DFT results

r2SCAN+rVV10 run on clean W(110) surface, reaction HfCl4 → HfCl3* + Cl* at a full inhibitor layer of trimethoxy(propyl)silane (bound by Si(nPr)(OMe)3 → SiC5H13O2* + CH2O* + ½ H2; 2.0 per nm²), less one molecule per cell,, lateral cell area: 1.48 nm² (remark: the reference layer relaxed to a lower form) finished: atoms-in-molecules (AIM) charge of the reacting W atom at the transition state = 0.19 e, atoms-in-molecules (AIM) charge of the reacting Hf atom at the transition state = 2.02 e, atoms-in-molecules (AIM) charge of the reacting Cl atom at the transition state = -0.65 e
rev-vdW-DF2 run on solid Cu(C10H11O2)2 (C10H11O2 has SMILES CC(C)c1cccc([O-])c(=O)c1), molecular solid, P21/c, 2 f.u. per primitive cell finished: mean Cu-O bond length = 1.930 angstrom, minimum intermolecular H–H distance = 2.02 angstrom, minimum intermolecular C–C distance = 3.31 angstrom, minimum intermolecular O–H distance = 2.49 angstrom, minimum intermolecular Cu–C distance = 3.24 angstrom
B2GP-PLYP-D3(BJ)//ωB97X-D3(BJ) run on the gas-phase ion-pair formation e⁻ + CH2=CF → CH2C⁺ + F⁻ + e⁻, parent molecule: 1-fluorovinyl radical (remark: not checked against measurements) finished: reaction threshold energy from thermochemistry at 0 K = 11.80 eV
PBEsol + a Boltzmann-Landauer line model run on polycrystalline fcc Au conductor line with an insulating liner 1 nm thick, aspect ratio 2, 295 K, diffuse walls, grain length = line width (remark: not checked against measurements; some of the line model's inputs missed their lab checks; the grain boundaries' resistance may not be converged; the grain boundaries' resistance may depend on the cell) finished: resistance per unit length for a 8 nm wide trench = 1770 Ω/μm, resistance per unit length for a 10 nm wide trench = 833 Ω/μm, resistance per unit length for a 15 nm wide trench = 234 Ω/μm, resistance per unit length for a 20 nm wide trench = 100 Ω/μm, resistance per unit length for a 50 nm wide trench = 8.57 Ω/μm, resistance per unit length for a 12 nm wide trench = 464 Ω/μm
RPBE-D3//r2SCAN+rVV10 run on OH adsorbed on α-cristobalite SiO2(101) with 4.9 F per nm², coverage 0.61 per nm², intact (remark: not checked against measurements) finished: E_slab+ads − E_slab − E_ads,free = -0.18 eV
r2SCAN+rVV10 run on clean Mo(110) surface, band of the in-plane vibration of H bonded to three Mo (mixed with the up-and-down vibration of H bonded to three Mo; the higher in wavenumber of 2 such; one mode per cell) at the reacting site before the step F* + H* → HF (earlier: HF dissociates at a bond to H), lateral cell size 1.1 nm² (remark: not checked against measurements) finished: infrared intensity I⊥ (per cell, field perpendicular to the surface plane) = 0.8 km/mol
r2SCAN-D4/SMD//B3LYP-D4 with 12 explicit outer waters run on the aqueous half-reaction [SnF3(OH)(H2O)2] + 2 e⁻ ⇌ [SnF3(OH)]²⁻ + 2 H2O (remark: the method's mean absolute error on like measurements is 0.30 V) finished: standard reduction potential vs. SHE = -0.24 V
LDA run on tetragonal (P42/nmc) Hf0.5Zr0.5O2 with Ge on 6.25% of the cation sites, stress-free, one quasi-random Hf15Zr15Ge2O64 cell (remark: the same calculation in r2SCAN+rVV10 missed its lab check; the cell is held, and may deform if free; functionals disagree widely) finished: average clamped static dielectric constant = 37.7, smallest principal value of εr^S (static) = 21.0, ε2^S (static, ε1^S ≤ ε2^S ≤ ε3^S, principal values) = 44.1, largest principal static εr at constant strain = 47.9